Calculated properties

| Compound | Symmetry | Functional | Cell volume per atom [A^3/atom] |
|---|---|---|---|
| Ba17Hf18N36 | P4mm | r2SCAN | 18.1 |